{"compound": "amorphous 2:1:1 indium-gallium-zinc oxide", "system": "Ga atom (bonded to 4 O; 3.73 Å from the defect) at interstitial H (charge +1; as a hydroxyl; nearest metals Zn at 2.6 Å, In at 2.6 Å, In at 2.6 Å, Zn at 3.0 Å and Ga at 3.0 Å)", "method": "LAK on r2SCAN geometries", "remark": "such values missed their lab check; a learned potential made the glass", "quadrupole coupling C_Q of ⁷¹Ga [MHz]": -17.5}
{"compound": "m-Hf0.5Zr0.5O2 (110) slab in vacuum (P21/c, 6 cation layers)", "system": "interleaved Hf and Zr atomic planes, adsorbate-free", "method": "LDA on r2SCAN+rVV10 geometries", "remark": "not checked against measurements", "surface energy (mean of both faces) [J/m2]": 1.63, "energy relative to the bulk monoclinic (P21/c) phase [meV per cation]": 648.2, "energy of the crystal that it was cut from relative to the bulk monoclinic (P21/c) phase [meV per cation]": 0.3, "magnitude of the difference between its faces' vacuum levels [eV]": 0.00}
{"compound": "bare C54 TiSi2(001) surface", "system": "HfCl4 adsorbed on a full inhibitor layer of acetylacetone (enol) (bound by Hacac → C5H7O2* + H*; 2.6 per nm²), less one molecule per cell,, 1.57 nm² surface unit cell", "method": "optB88-vdW//r2SCAN+rVV10", "remark": "not checked against measurements; the slab has a lower form", "molecular adsorption energy (negative if bound) [eV]": -2.93}
{"compound": "gas-phase dissociative ionization e⁻ + Mo(CO)(CNMe) → Mo(CNMe)⁺ + CO + 2 e⁻", "system": "CNMe: methyl isocyanide", "method": "CCSD(T)//ωB97X-D3(BJ)", "remark": "not checked against measurements; a large triples correction; a ground state's spin is unsure", "thermochemical threshold energy at 0 K [eV]": 6.80}
{"compound": "cleavage of the Si–C bond in Si(OSiH3)2(OH)-CH3, a molecular model of low-k organosilicate glass, by the OH⁻ ion in water", "system": "3 extra explicit H2O, [etchant] = 1 M, associative pathway", "method": "ωB97M-V/SMD//B3LYP-D4", "remark": "this method missed its lab check", "Gibbs energy barrier at 25 °C (largest rise from the reactants or any minimum reached first) [kJ/mol]": 139.9, "log10 of the Eyring rate per bond in s⁻¹ (25 °C, 1 mol/L of etchant)": -11.7, "log10 of the second-order Eyring rate constant per bond in L mol⁻¹ s⁻¹ (25 °C, dilute limit)": -9.8}
{"compound": "the reaction CHNH2* → CNH2* + H* on Si-terminated IrSi(011) (axes b < a < c)", "method": "optB88-vdW//rev-vdW-DF2", "remark": "the same calculation in rev-vdW-DF2 missed its lab check", "activation barrier from the adsorbed reactant [eV]": 1.17}
{"compound": "the gas-phase dissociation SbH2(OEt) → SbH2 + OEt", "method": "CCSD(T)//ωB97X-D3(BJ)", "remark": "not checked against measurements; a structure keeps a stray imaginary mode", "bond dissociation energy at 0 K [eV]": 2.80}
{"compound": "gaseous Ir(CO)(PH3)", "system": "name: carbonyl(phosphine)iridium", "method": "ωB97X-D3(BJ)", "Ir-C distance [Å]": 1.883, "Ir-P distance [Å]": 2.299, "C-Ir-P angle [degrees]": 178}
{"compound": "hydrogen-terminated silicon (100)-(2×1) with one hydrogen atom at each end of every dimer", "system": "band of the Hf-N stretch of N bonded to two C and Hf (mixed with the rock of CH3 bonded to N; 2 modes per cell) at the reacting site after the step Si-H* + HfCp(NMe2)3 → Si-Hf(C5H5)(NMe2)2* + HNMe2, 1.2 nm² supercell", "method": "r2SCAN+rVV10", "remark": "the product may have lower forms", "harmonic wavenumber of the band's lowest mode [cm-1]": 538, "harmonic wavenumber of the band's highest mode [cm-1]": 545}
{"compound": "the reaction SiH2N(CH3)2* → SiHN(CH3)2* + H* on Ni/Si-terminated NiSi(010) (axes b < a < c)", "method": "harmonic transition-state theory on r2SCAN+rVV10//rev-vdW-DF2", "remark": "the same calculation in rev-vdW-DF2 missed its lab check on barriers", "log10 of the forward rate constant in s⁻¹ (200 °C)": 12.1, "log10 of the forward rate constant in s⁻¹ (300 °C)": 12.3, "log10 of the forward rate constant in s⁻¹ (400 °C)": 12.5, "log10 of the backward rate constant in s⁻¹ (300 °C, per site at unit coverages)": 7.5}
{"compound": "I-for-N substitution in a suspended h-BN monolayer", "method": "r2SCAN+rVV10", "remark": "a lower bound, as the guest's own compounds aren't counted; not checked against measurements", "formation energy when neutral (B-rich, with I from solid I) [eV]": 3.40, "formation energy when neutral (N-rich, with I from solid I) [eV]": 6.09}
{"compound": "amorphous Si3N4 with 4.3 NH2 and 4.3 NH per nm²", "system": "band of the bend of NH bonded to two Si (the 3rd highest in wavenumber of 3 such; one mode per cell), 1.2 nm² cell", "method": "PBEsol", "remark": "not checked against measurements; one small patch, and a learned potential made the glass; rough, from few k-points", "infrared intensity (per cell, summed over both in-plane directions) [km/mol]": 150}